{"compound": "F6 Na1 Rb2 Ti1", "space_group": "Immm, orthorhombic", "method": "r2SCAN+U", "mass density [g/cm3]": 3.84, "formation energy with respect to competing phases [meV atom⁻¹]": -57}
{"compound": "Eu1 O3 Se1", "space_group": "P1̄, triclinic", "method": "HSE06 hybrid DFT", "maximum local moment m_max [Bohr magnetons]": 6.78, "Js [T]": 0.89, "lowest energy among non-FM spin configurations, referenced to FM [meV per magnetic atom]": 0.0}
{"compound": "Li1 O3 V1", "space_group": "P2₁/m, monoclinic", "system": "no spin", "method": "r2SCAN meta-GGA", "mass density [g/cm3]": 3.62, "energy of cohesion [eV per atom]": 5.40, "expt.": "Li1 O3 V1 (monoclinic, C2/c): density = 3.0005 g/cm³"}
{"compound": "CsSrBi", "space_group": "Pnma", "method": "r2SCAN meta-GGA", "mass density [g/cm3]": 5.11, "formation energy with respect to competing phases [meV atom⁻¹]": 19, "energy of cohesion [eV per atom]": 2.48}
{"compound": "As4 Ba2 Cr3 Ni1", "space_group": "C2/m, monoclinic", "method": "r2SCAN meta-GGA", "volume [Å³/atom]": 22.0}
{"compound": "Al1 Lu1 O3", "space_group": "C2/c, monoclinic", "method": "DFT (PBE)", "mass density [g/cm3]": 6.60, "formation energy with respect to competing phases [meV atom⁻¹]": 44, "energy of cohesion [eV per atom]": 6.63, "expt.": "Al1 Lu1 O3 (perovskite, Pnma): density = 8.34 g/cm³ (single crystal)"}
{"compound": "Mn2 Ni3 Pt3", "space_group": "R3̄m, rhombohedral", "method": "r2SCAN meta-GGA", "theoretical bandgap energy [eV]": 0.00}
{"compound": "Au3 Ca4 La3", "space_group": "P6₃mc, hexagonal", "method": "r2SCAN meta-GGA", "formation energy [eV per atom]": -0.54}
{"compound": "Cd2 Li1 Rh1", "space_group": "Fm3̄m, cubic", "method": "r2SCAN meta-GGA", "mass density [g/cm3]": 8.41, "energy of cohesion [eV per atom]": 2.58, "DOS(EF) [per eV per atom]": 0.33}
{"compound": "Pr1 Te4 Tl3", "space_group": "R3̄m, rhombohedral", "method": "r2SCAN meta-GGA", "formation energy with respect to competing phases [meV atom⁻¹]": 47, "DOS(EF) [per eV per atom]": 0.28}
{"compound": "Li1 O4 Tc1", "space_group": "P2/c, monoclinic", "method": "r2SCAN meta-GGA", "volume [Å³/atom]": 11.0}
{"compound": "O6 Ti1 U2", "space_group": "P2/c, monoclinic", "method": "r2SCAN meta-GGA", "remark": "the magnetic order is undecided", "maximum local moment m_max [Bohr magnetons]": 1.67, "lowest energy among non-FM spin configurations, referenced to FM [meV per magnetic atom]": 1}
{"compound": "Bi1 F6 Lu1", "space_group": "P6̄m2, hexagonal", "method": "HSE06 hybrid DFT", "theoretical direct band gap [eV]": 7.19}
{"compound": "La1 Rh1 Si1", "space_group": "P4/nmm, tetragonal", "method": "r2SCAN meta-GGA", "formation energy [eV per atom]": -1.00}
{"compound": "Cu1 Hf1 K1 Te3", "space_group": "P2₁/m, monoclinic", "method": "r2SCAN meta-GGA", "mass density [g/cm3]": 6.07, "energy of cohesion [eV per atom]": 3.90}
{"compound": "O6 Re2 Sb1", "space_group": "C2/c, monoclinic", "method": "r2SCAN meta-GGA", "net spin moment [Bohr magnetons per atom]": 0.00}